Calculated properties

compound & space group & functional & energy of formation [eV/atom] \\
\hline
Pr3SnC & Pm-3m & DFT-r2SCAN & -0.56 \\
orthorhombic Na$_{5}$YO$_{4}$ & Pmmn & r2SCAN+rVV10 & -1.98 \\
monoclinic ScSbO$_{4}$ & C2/c & DFT-HSE06 & -2.33 \\
tetragonal Sc$_{2}$PdAg & P4/mmm & DFT-r2SCAN & -0.58 \\
monoclinic Ga$_{2}$TeSe$_{2}$ & Cc & r2SCAN+rVV10 & -0.56 \\
orthorhombic Ca$_{4}$Ga$_{3}$Ge & Pmm2 & DFT-r2SCAN & -0.61 \\
HfFe3 & P63/mmc & DFT-r2SCAN & -0.15 \\
monoclinic Ra$_{4}$Ge$_{2}$O & P2$_{1}$/m & DFT-r2SCAN & -1.01 \\
cubic Sc$_{16}$InGe$_{7}$Se$_{32}$ & P$\bar{4}$3m & HSEsol & -1.40 \\
monoclinic Sc$_{8}$RuCu$_{2}$ & C2/m & DFT-r2SCAN & -0.26 \\
hexagonal Ta$_{2}$Mn$_{3}$Si & P6$_{3}$/mmc & DFT-r2SCAN & -0.34 \\
triclinic Y$_{16}$CrMo$_{15}$O$_{48}$ & P$\bar{1}$ & r2SCAN+U & -2.98 \\
V2Mo2O11 & C2/c & r2SCAN+U & -2.01 \\
HgGa2Se2 & R-3m & vdW-DF3-opt2 & -0.42 \\
Hf2Ti3Ge4 & P21/c & r2SCAN+rVV10 & -0.85 \\
monoclinic Li$_{3}$LuCl$_{6}$ & C2 & DFT-r2SCAN & -2.27 \\